DFT results

| Compound | System | Functional | Remark | Segregation energy from a substitutional site in bulk MoSi2 (negative if bound) [eV] |
|---|---|---|---|---|
| Sb substituting for Si at the (114)[1-10] symmetric tilt grain boundary in C11b MoSi2 | substituting for Si 0.7 Å from the boundary plane, one solute atom per 0.81 nm² | r2SCAN meta-GGA | not checked against measurements | -0.01 |